When LiAlO2 in P41212 is calculated with HSEsol, the calculated minimum direct band gap is 6.366 eV.
When the barium zirconium titanium oxide Ba₂ZrTiO₆ in #25 (under 3 GPa pressure) is calculated with PBE, the calculated minimum direct band gap is 2.761 eV.
We ran HSE06 on a nanosheet of TiSSe (fixed ZrSSe cell) and found that its calculated minimum direct band gap is 1.181 eV.
When Cs₂Ge₂Cl₃I₃ in #115 (fixed Cs₂Sn₂Cl₃I₃ cell) is calculated with PBEsol, the calculated minimum direct band gap is 0.943 eV.
We ran HSE06@PBE on germanium difluoride in #62 (under uniaxial strain of +3% in the [010] direction) and found that its calculated minimum direct band gap is 5.628 eV.
We ran B3LYP on Bi4Sb2Te9 in C2/m (-4.5% uniaxial strain along [010]) and found that its calculated minimum direct band gap is 0.572 eV.
We ran RPBE on the sodium copper oxide NaCuO in #139 (-3.6% isotropic strain within the (001) plane) and found that its calculated minimum direct band gap is 1.442 eV.
We ran HSE06 on 3C-silicon carbide in #216 (under uniaxial strain of -0.75% in the [110] direction) and found that its calculated minimum direct band gap is 5.684 eV. In experiments on unstrained SiC (cubic, F-43m), the smallest direct gap is 6.0 eV (300 K).
We ran HSE06@PBE on Mg₃CTe in #221 (-1.2% isotropic strain within the (001) plane) and found that its calculated minimum direct band gap is 1.307 eV.
We ran PBE0@PBE on the indium lead tantalum oxide InPb₂TaO₆ in #123 (under 12 GPa pressure) and found that its calculated minimum direct band gap is 4.296 eV.
When anatase TiO2 in I41/amd (at 12 GPa) is calculated with GLLB-SC, the calculated minimum direct band gap is 4.549 eV. When TiO2 (anatase, I41/amd) at ambient pressure is measured, the smallest direct gap is 3.5 eV.
We ran LDA (VWN) on KLiSe2 in P63/mmc and found that its calculated minimum direct band gap is 0.829 eV.